Formula  Case  Theory  Remark  Change in transition-state energy from the clean surface, with both energies relative to the gas [eV]
HCl(ads) → Cl(ads) + H(ads) on Ir(111) with 7.8 Cl atoms per nm² preadsorbed  surface cell area 1.03 nm²  optB88-vdW//rev-vdW-DF2  the same calculation in rev-vdW-DF2 missed its lab check on clean surfaces' barriers; the search may have missed a lower arrangement of the layer; it binds differently on the clean surface  0.66